Simulation summary

HSE06+D3(BJ)-ATM run on BiNbC2 (P63mc), at 0.5 GPa finished: theoretical direct band gap = 1.396 eV
GGA-PBEsol run on HfZrSeS₃O₂, 2D sheet, -1% biaxial strain in its plane (remark: doubtful) finished: electron affinity χ = 4.40 eV